Computed values

Formula  Space group  Theory  Lowest optical phonon at the zone centre (negative if imaginary) [cm⁻¹]
AsCd₄O₄Y  P4/mmm  DFT-PBE  50.81